Calculated properties

formula & system & functional & remark & result \\
\hline
hydroxylated monoclinic HfO2(-111), with 2.3 terminal OH and 2.3 bridging OH per nm² & O atom (bonded to C; O-C 1.14 Å; one of 2 alike) of intact adsorbed Cr(CO)6, coverage 0.76 per nm² & HSE06 ΔSCF on r2SCAN+rVV10 geometries & its lab check passed, but had no case like this; a bond of the surface opens; less sure, as electrons probably drifted into a level that the hole pulls down & EB(O 1s) (adsorbate-free surface E_vac = 0, calibrated to one experimental line) 538.53 eV; EB(O 1s) − EB(substrate O 1s) 3.34 eV \\
sapphire (Al2O3) & La_Al–F_O complex, lowest formation energy configuration for each q & DFT (r2SCAN) & not checked against measurements & minimum principal component of the elastic dipole tensor, charge state +1, Fermi level at the valence band maximum (positive for expansion) 25.8 eV; middle eigenvalue of the elastic dipole tensor, charge state +1, EF at the valence band maximum (positive for lattice expansion) 33.2 eV; largest principal value of the elastic dipole tensor in charge state +1 with the Fermi level at the VBM (positive for lattice expansion) 35.1 eV \\
hydroxylated monoclinic ZrO2(001), with 7.5 bridging OH per nm² & Cl atom (in CH3AlCl; bonded to Al, and to Zr of the surface; accepting an H bond from O) of the adsorbed product of the step O-H* + AlMe2Cl → O-AlMeCl* + CH4, coverage 0.93 per nm² & r2SCAN+rVV10 & the product may have lower forms & Cl–Al bond length 2.38 Å; r(Cl_ads–Zr_surf) 2.71 Å; H···A distance as acceptor A in O–H···A 2.34 Å; vertical distance above the highest heavy atom of the adsorbate-free surface 1.2 Å \\
tetragonal (P42/nmc) Hf0.5Zr0.5O2 with Ca on 3.12% of the cation sites and Ta on 6.25% of the cation sites & stress-free, one quasi-random Zr15Hf14Ta2CaO64 cell & hybrid DFT (HSE06) & the same calculation in r2SCAN+rVV10 missed its lab check; the tetragonal cell is distorted, and is tetragonal only on average & mean static relative permittivity at constant strain 31.7; lowest principal clamped static permittivity ε^S 22.3; intermediate principal component of the static permittivity tensor (clamped) 35.3; highest principal static k value at fixed strain 37.6 \\